Computed values

Calculations on Rb2Li2SeTe (space group P4mm) with DFT-PBEsol yield a ρ of 3.779 g/cm3, a ⟨d_NN⟩ of 2.987 Å, a lattice parameter a of 4.730 Å, a length of lattice vector c of 7.688 Å and an avg. 1NN shell distance (Rb site) of 3.672 Å. With DFT-r2SCAN, we obtain for Ir2W (space group Cmcm) a ρ of 21.50 g/cm3, a ⟨d_NN⟩ of 2.700 Å, a lattice parameter a of 8.307 Å, a unit-cell edge length b of 4.847 Å, a length of lattice vector c of 4.361 Å and an average distance from the Ir site to its 12 nearest neighbors of 2.742 Å. Calculations on AgAlTe2 (space group P-4m2) with DFT-r2SCAN yield a ρ of 5.280 g/cm3, a ⟨d_NN⟩ of 2.685 Å, a lattice parameter a of 4.323 Å, a length of lattice vector c of 6.564 Å and an average distance from the Te site to its 4 nearest neighbors of 2.715 Å. With DFT-r2SCAN, we obtain for In4IrPtSr2 (space group Amm2) a ρ of 8.684 g/cm3, a ⟨d_NN⟩ of 2.858 Å, a lattice parameter a of 8.020 Å, a unit-cell edge length b of 4.439 Å, a length of lattice vector c of 10.97 Å and an average distance from the Pt site to its 9 nearest neighbors of 2.950 Å. With DFT-r2SCAN, we obtain for Hg6MgSe6Te (space group R3m) a ρ of 7.222 g/cm3, a ⟨d_NN⟩ of 2.666 Å, a lattice parameter a of 4.403 Å, a length of lattice vector c of 75.15 Å and an average distance from the Hg site to its 4 nearest neighbors of 2.692 Å. Calculations on BiIr4P4Sb3 (space group P1) with DFT-r2SCAN yield a ρ of 10.71 g/cm3, a ⟨d_NN⟩ of 2.422 Å, a lattice parameter a of 6.223 Å, a unit-cell edge length b of 6.287 Å, a length of lattice vector c of 6.294 Å and a mean interatomic distance between antimony and its 4 nearest neighbouring atoms of 2.662 Å. Calculations on MgS (space group F-43m) with DFT-r2SCAN yield a ρ of 2.072 g/cm3, a ⟨d_NN⟩ of 2.448 Å, a lattice parameter a of 5.653 Å and a shortest Mg nearest-neighbor distance of 2.448 Å. Experiment gives it a = 5.62 Å (zincblende). Experiment gives MgS (Fm-3m) a density of 2.68 g/cm³ (pycnometry). Calculations on ordered Hf0.25Zr0.75C (space group Cmmm) with DFT-r2SCAN yield a ρ of 8.033 g/cm3, a ⟨d_NN⟩ of 2.341 Å, a lattice parameter a of 6.638 Å, a unit-cell edge length b of 9.387 Å, a length of lattice vector c of 3.319 Å and an average distance from the Zr site to its 6 nearest neighbors of 2.351 Å. Calculations on AsPRb2S4 (space group P1) with DFT-HSE06 yield a ρ of 2.588 g/cm3, a ⟨d_NN⟩ of 2.390 Å, a lattice parameter a of 6.129 Å, a unit-cell edge length b of 6.697 Å, a length of lattice vector c of 7.275 Å and a mean interatomic distance between arsenic and its 3 nearest neighbouring atoms of 2.280 Å. With DFT-r2SCAN, we obtain for Cd2K2S4Sr (space group C2/m) a ρ of 3.460 g/cm3, a ⟨d_NN⟩ of 2.745 Å, a lattice parameter a of 16.09 Å, a unit-cell edge length b of 4.220 Å, a length of lattice vector c of 7.840 Å and a conventional unit-cell parameter β of 110.7 degrees. Calculations on Sc2Zn2AsSbO2 (space group P4mm) with DFT-r2SCAN yield a ρ of 5.614 g/cm3, a ⟨d_NN⟩ of 2.343 Å, a lattice parameter a of 3.845 Å, a length of lattice vector c of 8.991 Å and an average distance from the Sc site to its 4 nearest neighbors of 2.128 Å. Calculations on TiNb3 (space group Fm-3m) with DFT-r2SCAN yield a ρ of 7.655 g/cm3, a ⟨d_NN⟩ of 2.844 Å, a lattice parameter a of 6.568 Å and an average distance from the Nb site to its 8 nearest neighbors of 2.844 Å.